Simulation summary

| Compound | Space group | Functional | Result |
|---|---|---|---|
| rhombohedral Co$_{2}$Sb$_{3}$ | R$\bar{3}$c, rhombohedral | r2SCAN | site moments (Co) 0.37 μB |
| CaMgB12 | P4/mmm | r2SCAN shifted to the HSE06 gap | refractive index at long wavelengths 2.81; electronic permittivity 7.89; refractive index at 589 nm 3.06; birefringence at long wavelengths 0.001; birefringence at 589 nm 0.000; onset of direct absorption at 1 per μm 2.53 eV |